Simulation summary

Compound, Symmetry, Case, Method, Result, expt.
MnP-type NiSi, Pnma, -, r2SCAN, density of states within about 0.2 eV of the Fermi level 0.264 states/eV per atom; melting point 1276 K, melting point 990 °C
LuS, F-43m, -, r2SCAN, density of states within about 0.2 eV of the Fermi level 0.445 states/eV per atom; mean Fermi velocity 6.406 10⁵ m/s; energy relative to the rocksalt structure 383.3 meV/atom, -
CoAl, P6₃/mmc, -, LAK, density of states within about 0.2 eV of the Fermi level 0.566 states/eV per atom; mean Fermi velocity 4.288 10⁵ m/s; spin polarisation near the Fermi level -54.83 %; largest spin moment on one atom 1.146 μB, -
BP, P6₃/mmc, -, PBE, density of states within about 0.2 eV of the Fermi level 0.267 states/eV per atom; mean Fermi velocity 10.47 10⁵ m/s; energy relative to the zinc blende structure 1191 meV/atom, -
TaNb₃C₃, R3m, -, r2SCAN, density of states within about 0.2 eV of the Fermi level 0.280 states/eV per atom, -
HfZr₄N₅, I4/m, "+3.6% biaxial strain in the (100) plane, other dimensions held", revPBE, "density of states within about 0.2 eV of the Fermi level 0.362 states/eV per atom; energy relative to the unstrained cell 51.17 meV/atom; mean in-plane stress, positive in tension 16.97 GPa", -
CGe₂Si₂, R3m, at 1 GPa, RPBE, density of states within about 0.2 eV of the Fermi level 0.143 states/eV per atom, -
TaNbP2, Pmm2, "+1% uniaxial strain along [100], other dimensions held", LDA, "density of states within about 0.2 eV of the Fermi level 0.194 states/eV per atom; energy relative to the unstrained cell 1.388 meV/atom; uniaxial stress, positive in tension 2.985 GPa", -